Simulation summary

According to WC, Hf₄Zr₃Ti₃CuRh (R3m, no. 160) (remark: doubtful: it includes the strain energy of another functional's geometry) has an alloy formation enthalpy from the R-3m parent compounds Hf₄Zr₃Ti₃Rh₂ and Hf₄Zr₃Ti₃Cu₂ of -4.470 meV per atom.